{"formula": "Sn(NMe2)4 adsorbed on Si(111), with one H on each top Si atom", "case": "coverage 0.87 per nm², intact", "xc": "r²SCAN+rVV10", "net Bader charge on the adsorbate [e]": 0.00, "vacuum level shift on adsorption [eV]": -0.16}
{"formula": "amorphous indium zinc oxide with an atomic In:Zn ratio of 1:1", "case": "O atom (bonded to 3 In and 1 Zn; to 2 In and 1 Zn without the defect; 2.98 Å from the defect) at interstitial H (charge +1; as a hydroxyl; nearest metals In at 2.6 Å, In at 2.6 Å, In at 2.7 Å, In at 2.8 Å and In at 2.8 Å)", "xc": "LAK on r²SCAN geometries", "remark": "such values missed their lab check; a learned potential made the glass; includes a lasting rearrangement of the glass", "quadrupole coupling C_Q of ¹⁷O [MHz]": 1.71}
{"formula": "(111)-oriented TiN terminated by a full monolayer of fluorine instead of the next plane of nitrogen", "case": "reaction F* + H2 → H* + HF, 0.93 nm² cell, gas at 10 Pa", "xc": "transition-state theory on rev-vdW-DF2//r²SCAN+rVV10", "remark": "r2SCAN+rVV10 missed its lab check on barriers", "log10 of the net rate per site in s⁻¹, ignoring competing reactions (150 °C)": -19.8, "log10 of the net rate per site in s⁻¹, ignoring competing reactions (250 °C)": -15.5, "log10 of the net rate per site in s⁻¹, ignoring competing reactions (350 °C)": -12.6, "log10 of the net rate per site in s⁻¹, ignoring competing reactions (450 °C)": -10.6}
{"formula": "aqueous WO₂(OH)-OWO₂OH + H₂O₂ reaction (W–O cleaved, etchant O–O bond preserved, WO₃ cluster model)", "case": "3 further explicit waters, etchant at 1 mol/L, a path on which the metal first binds the new group", "xc": "r²SCAN-D4/SMD//B3LYP-D4", "remark": "this method missed its lab check; includes the metal's uptake of water; the metal may hold too few waters; forms with a further bridge, which can be much lower, were left out", "Gibbs energy of the reactant complex relative to the separated reactants (25 °C) [kJ/mol]": -37.8, "Gibbs energy of the first transition state relative to the separated reactants (W-O forms, 25 °C) [kJ/mol]": -9.5, "Gibbs energy of the first intermediate relative to the separated reactants (with the bond whole and a new group other than water on the metal, 25 °C) [kJ/mol]": -30.0, "Gibbs energy of the second transition state relative to the separated reactants (H transfer, 25 °C) [kJ/mol]": 3.6, "Gibbs energy of the second intermediate relative to the separated reactants (with the bond whole and a new group other than water on the metal, 25 °C) [kJ/mol]": -3.3, "Gibbs energy of the third transition state relative to the separated reactants (W-O breaks, 25 °C) [kJ/mol]": 12.2}